First-principles data

Compound  Symmetry  Case  Functional  Result  observed
K2Se3  Cmc21  -  r2SCAN  formation energy -0.95 eV atom⁻¹  -
Ta₂Ba₃RaO₉  P6₃/m, No. 176  gap: G0W0  the Bethe-Salpeter equation (on r²SCAN's bands)  Bethe-Salpeter binding energy Eb of the first singlet exciton 1.175 eV; energy of the first bright exciton relative to the lowest singlet exciton 209 meV; energy of the first non-dark singlet exciton relative to the lowest singlet 209 meV; total oscillator strength of the first bright excitonic transition 0.17 per nm³; oscillator strength f of the lowest-energy bright exciton, maximized over light polarization 0.3 per nm³; E(S1) − E(T1) 111.9 meV  -
rocksalt lanthanum monosulfide  Fm-3m, No. 225  -  r²SCAN+rVV10, quasi-harmonic to first order  average linear CTE at 300 K (r2SCAN) 9.3 ×10⁻⁶ K⁻¹; r2SCAN average linear TEC in the range 300–1000 K 10.0 ×10⁻⁶ K⁻¹; average Grüneisen parameter at 300 K (r2SCAN) 1.54; constant-volume thermal pressure coefficient at 300 K from the r2SCAN functional 2.39 MPa/K  linear thermal expansion coefficient = 11.6 10⁻⁶/K (cubic)
Ca2Pd3Au  R-3m  -  r2SCAN  cell volume per atom 19.4 Å3/atom  -